Computed values

r²SCAN run on LiCuIn4(110) surface (I4/mcm) finished: surface energy σ = 0.52 J m⁻²
r²SCAN run on Hf3GeN2 (P63/mmc) finished: ρ_calc = 12.66 g cm⁻³, E_hull (compound itself excluded from the hull) = 97 meV per atom, cohesive energy (E_coh) = 6.84 eV atom⁻¹, density of states at the Fermi energy = 0.28 per eV per atom
r²SCAN+rVV10 run on MoTeS (R3m) finished: ρ_calc = 6.65 g cm⁻³, E_hull (compound itself excluded from the hull) = 56 meV per atom, cohesive energy (E_coh) = 4.45 eV atom⁻¹
r²SCAN run on RbPrB12 (Fm-3m), oxygen in an interstitial position (O_i) (remark: 4f moments left out) finished: O binding energy (one added atom) = 2.15 eV, volume occupied by a single inserted O atom = 14.8 Å^3, ΔM_tot of the cell on adding one O atom = 0.00 Bohr magnetons
QSGW run on InGa3As4 (P-43m) finished: calculated band gap = 1.27 eV; vs experimental value: In0.25Ga0.75As (alloy, F-43m): band gap = 1.18 eV (film, strained on GaAs, optical measurement)
band alignment in G0W0 (on r²SCAN's bands) run on BaGa2O4(0001) surface (P6322) (remark: from the mean of two faces 1.1 eV apart; about 0.3 eV more on a face of like energy; the crystal distorts in a learned potential) finished: E_vac − E_VBM (G0W0, lowest-energy surface) = 7.66 eV, electron affinity from one-shot GW = 2.00 eV
HSE run on K2NaAlAs2 (Ibam) finished: calculated direct band gap = 2.08 eV
r²SCAN+rVV10 run on YAu2 (I4/mmm) finished: ρ_calc = 13.02 g cm⁻³, cohesive energy (E_coh) = 4.90 eV atom⁻¹, density of states at the Fermi energy = 0.341 per eV per atom
r²SCAN run on LiAlGeSe4 (I-4) finished: net magnetic moment μ = 0.00 μ_B/atom
r²SCAN+DMFT at 600 K with a fixed double counting, paramagnetic run on Co2TiGe (Fm-3m), double counting: fixed, kelvin: 600 finished: DMFT gap in the paramagnetic phase = 0.0 eV
HSE run on LaFeTeO6 (P312) finished: net magnetic moment μ = 0.00 μ_B/atom
r²SCAN+rVV10 run on CsI5(010) surface (Cmcm) finished: surface energy σ = 0.19 J m⁻²